Simulation summary

| Compound | Symmetry | Case | Theory | Longitudinal electron mobility (∥ E, Monte Carlo) [cm² V⁻¹ s⁻¹] |
|---|---|---|---|---|
| AlBeAsTe | #160 | bands: hse06, direction: fastest, kelvin: 300, field: 100, length: 50 | ensemble Monte Carlo (on r2SCAN's valleys corrected by HSE06) | 400 |